DFT results

- LaF3(0001) surface, reaction La* + 3 F* + THF(g) → La vacancy + LaF3(THF)(g) at a top La atom (originally bonded to 9 F), 1.33 nm² slab cell: rev-vdW-DF2//r2SCAN+rVV10 (remark: not checked against measurements) overall reaction energy per removed atom 4.35 eV
- fluorinated α-Al2O3(0001), with 15.3 F per nm², reaction Al* + 3 F* + 3 HBr(g) → Al vacancy + AlBr3(g) + 3 HF(g) at a top Al atom (originally bonded to 3 O and 3 F), 1.37 nm² cell: ωB97M-V//r2SCAN+rVV10 (remark: r2SCAN+rVV10 missed its lab check on which materials etch) overall reaction energy per removed atom 5.32 eV
- clean (111) surface of bixbyite In2O3, reaction In* + 3 CF3COOH(g) → In vacancy holding 3 H + In(CF3COO)3(g) at a top In atom (originally bonded to 5 O), 1.78 nm² slab cell: r2SCAN+rVV10 (remark: this method missed its lab check on which materials etch) overall reaction energy per removed atom -0.83 eV
- InF3 (bulk) [R-3c], etch reaction InF3(s) + 3 H(Me2amd)(g) → In(Me2amd)3(g) + 3 HF(g) (Me2amd = N,N'-dimethylacetamidinate): RPBE//r2SCAN+rVV10 (remark: only r2SCAN+rVV10 has a lab check's verdict) overall reaction energy per removed atom 2.15 eV
- pristine wurtzite ZnO(10-10), reaction Zn* + 2 HCl(g) + PMe3(g) → Zn vacancy holding 2 H + ZnCl2(PMe3)(g) at a top Zn atom (originally bonded to 3 O), 1.34 nm² slab cell: HSE06-D3(BJ)//r2SCAN+rVV10 (remark: not checked against measurements) overall reaction energy per removed atom -2.31 eV
- CoCl2 (bulk) [R-3m], etch reaction CoCl2(s) + 2 Hhfac(g) → Co(hfac)2(g) + 2 HCl(g): ωB97M-V//r2SCAN+rVV10 (remark: only r2SCAN+rVV10 has a lab check's verdict; another spin state is close in energy) overall reaction energy per removed atom 1.64 eV
- SrF2 (bulk) [Fm-3m], etch reaction SrF2(s) + pyridine(g) → SrF2(py)(g) (py = pyridine): r2SCAN+rVV10 overall reaction energy per removed atom 3.68 eV
- AlF3 (bulk) [R-3c], etch reaction AlF3(s) + 3 C2H6(g) → Al(C2H5)3(g) + 3 HF(g): ωB97M-V//r2SCAN+rVV10 (remark: only r2SCAN+rVV10 has a lab check's verdict) overall reaction energy per removed atom 9.33 eV
- LiF(100) surface, reaction Li* + F* + SiCl4(g) → Li vacancy + LiCl(g) + SiFCl3(g) at a top Li atom (originally bonded to 5 F), 1.18 nm² slab cell: rev-vdW-DF2//r2SCAN+rVV10 (remark: r2SCAN+rVV10 missed its lab check on which materials etch) overall reaction energy per removed atom 3.03 eV
- (010) surface of fluorinated β-Ga2O3, 11.6 F atoms/nm², reaction Ga* + 3 F* + 2 H2(g) → Ga vacancy + GaH2F(g) + 2 HF(g) at a top Ga atom (originally bonded to 3 F and 2 O), 1.37 nm² slab cell: RPBE//r2SCAN+rVV10 (remark: r2SCAN+rVV10 missed its lab check on which materials etch; the surface is metastable, as it has a lower form) overall reaction energy per removed atom 3.05 eV
- YF3(010) surface, reaction Y* + 3 F* + Sn(acac)2(g) → Y vacancy + YF2(acac)(g) + SnF(acac)(g) at a top Y atom (originally bonded to 8 F), 1.66 nm² slab cell: rev-vdW-DF2//r2SCAN+rVV10 (remark: r2SCAN+rVV10 missed its lab check on which materials etch) overall reaction energy per removed atom 4.59 eV
- amorphous HfF4, reaction Hf* + 4 F* + 2 pyridine(g) → Hf vacancy + HfF4(py)2(g) (py = pyridine) at a top Hf atom (originally bonded to 6 F), 1.39 nm² cell: HSE06-D3(BJ)//r2SCAN+rVV10 (remark: not checked against measurements; one site of one small amorphous model) overall reaction energy per removed atom 0.60 eV
- amorphous AlOF model, reaction Al* + 3 F* + Sn(acac)2(g) → Al vacancy + AlF2(acac)(g) + SnF(acac)(g) at a top Al atom (originally bonded to 4 F and 2 O), on a reconstructed surface, cell area 1.39 nm²: rev-vdW-DF2//r2SCAN+rVV10 (remark: r2SCAN+rVV10 missed its lab check on which materials etch; one site of one small amorphous model) overall reaction energy per removed atom 3.37 eV
- clean (100) surface of NiO, reaction Ni* + 2 HCl(g) + 2 NMe3(g) → Ni vacancy holding 2 H + NiCl2(NMe3)2(g) at a top Ni atom (originally bonded to 5 O), 1.38 nm² slab cell: rev-vdW-DF2//r2SCAN+rVV10 (remark: not checked against measurements) overall reaction energy per removed atom -1.97 eV
- β-ZrF4(100), reaction Zr* + 4 F* + SiBr4(g) → Zr vacancy + ZrF3Br(g) + SiFBr3(g) at a top Zr atom (originally bonded to 6 F), 1.54 nm² cell: rev-vdW-DF2//r2SCAN+rVV10 (remark: r2SCAN+rVV10 missed its lab check on which materials etch) overall reaction energy per removed atom 2.31 eV
- ScF3 (bulk) [Pm-3m], etch reaction ScF3(s) + 3 Hacac(g) → Sc(acac)3(g) + 3 HF(g): rev-vdW-DF2//r2SCAN+rVV10 (remark: only r2SCAN+rVV10 has a lab check's verdict) overall reaction energy per removed atom 2.29 eV